Calculated properties

Q: What does PET-MAD-S 1.6 (machine-learned potential) give for Zr$_3$Hf$_3$CN$_5$ in Cm (+3% strain along the [100] axis, no transverse cell relaxation)?
A: The E$_{strained}$ − E$_{unstrained}$ is 15.43 meV/atom and the stress along the uniaxial loading direction (positive for tension) is 13.46 GPa.

Task: estimate the MACE-MPA-0 (machine-learned potential) result for NbHf$_2$TiO$_8$ in Cmmm (biaxial ε$_∥$ = +0.8%, (001) plane).
Answer: E$_{strained}$ − E$_{unstrained}$ 1.302 meV/atom and mean in-plane stress σ$_∥$ (positive = tensile) 2.153 GPa

Q: What does DFT-PBEsol give for Co$_3$Ti$_3$GeSi$_2$ in P$\bar{6}$2m (at 12 GPa)?
A: The volume is 12.2 A^3/atom.

Q: What does r²SCAN+D3(BJ)-ATM give for ordered In$_{0.5}$Ga$_{0.25}$Al$_{0.25}$P in Cm?
A: The calculated bandgap is 1.66 eV.
Experiment gives In0.5Ga0.25Al0.25P (alloy, F-43m) a band gap of 2.25 eV (disordered alloy, at direct-indirect crossover composition).